Calculated properties

With LAK + defect scattering theory, we obtain for a Ti atom occupying a Ru lattice site (TiRu) in Ru2Al3 intermetallic (I4/mmm, tetragonal) (remark: not checked against measurements) a residual resistivity in the dilute limit (averaged over directions) of 28.6 μΩ cm per at.%. Calculations on a substitutional Sc impurity (ScW) in W (Im-3m, cubic) with RPBE + defect scattering theory (remark: spin-orbit coupling would change it) yield a residual resistivity in the dilute limit of 3.38 μΩ cm per at.%.